Simulation summary

formula & functional & result \\
\hline
adsorbed oxygen on a single-layer Co skin on Cu(111) & the mean of r2SCAN and BEEF-vdW & oxygen adsorption energy (θ = 1/4 ML) -2.97 eV; differential Ead of O (θ from 1/4 to 1/2 ML) -2.03 eV; differential O adsorption energy from 1/2 to 1 ML -1.64 eV; work function shift at 1/4 ML coverage 0.18 eV; surface-normal vibrational wavenumber of O at 1/4 ML 463 cm⁻¹; surface–subsurface layer swap energy with adsorbed O 0.57 eV per atom \\
P hopping along Si³⁺-O-Si⁴⁺ in amorphous SiO2 with an oxygen vacancy (across 4: Si-O-Si 119°) with charge +1 & r2SCAN (VASP, relaxed, arrangements: 2, mesh: 1, repeats: 1x2x1) & net energy change on hopping 0.580 eV \\
Ca hop via O–Si⁴⁺–O in a-SiO2 (model A, site 98, θ(Si–O–Si) = 142°, 140°, strain ε = +2.0%) & HSE & formation energy referenced to the atom in crystalline Si -0.06 eV \\
P substituting for Ge in plane 4 (site 3, 2 Ge and 2 Si neighbors) at the a-Ti0.50(Si,Ge)0.50/Si0.5Ge0.5 interface, sample 22 & r²SCAN & ΔV (doped − undoped) -1.58 Å^3; energy remaining after the dopant is removed 0.00052 eV; absolute residual volume change after dopant removal 0.24 Å^3 \\
Σ = 5 (310) copper grain boundary with sulfur segregated to the tight substitutional site & r²SCAN & volume expansion per unit boundary area 0.940 angstrom; area-specific resistance 0.794 fΩ m² \\
substitutional P on Si site 2 (1 Ti and 4 Si neighbors) in layer 2 of the a-Ti0.50Si0.50/Si interface (sample 26) & r2SCAN (VASP, unrelaxed, k points: 2) & bulk-to-site segregation energy -0.27 eV; ΦBn shift -0.111 eV \\
interfacial B diffusing along the Se-Si(IV)-O pathway at SiO2/Si(001) with one O replaced by Se (model B, around site no. 27, θ(Si-O-Si) = 153° and 144°) & HSE06 (VASP, on relaxed structures, fock grid: Normal, hybrid on mesh: True, spin orbit: False) & net energy change on hopping 1.36 eV \\
B jump along Si(0)-Si(2+)-O in model B of the SiO2/Si(001) interface (entry 20, with Si-Si distance 2.36 Å and Si-O-Si angle 142°) & HSE06 (CP2K, on relaxed structures, arrangements: 3) & formation energy referenced to the atom in crystalline Si 2.81 eV \\